Calculated properties

[r2SCAN] TaN (P-6m2), dissolved Co, rich limits set by the pure elements or spontaneous vacancies, ignoring other compounds (remark: this method missed its lab check; this route is in doubt): equilibrium Ea for N-vacancy-assisted diffusion from the ground-state site, Ta-rich = 7.16 eV, equilibrium activation energy for diffusion by the N vacancy mechanism, relative to its most stable site (N-rich limit) = 15.12 eV
[optB86b-vdW on r2SCAN geometries] zirconium(III) nitride (Fm-3m, no. 225), Mn impurity, chemical potentials bounded by the elemental phases or spontaneous vacancy formation, competing compounds not considered (remark: the same calculation in r2SCAN missed its lab check): equilibrium Ea for N-vacancy-assisted diffusion from the ground-state site, Zr-rich = 3.14 eV, equilibrium activation energy for diffusion by the N vacancy mechanism, relative to its most stable site (N-rich limit) = 11.59 eV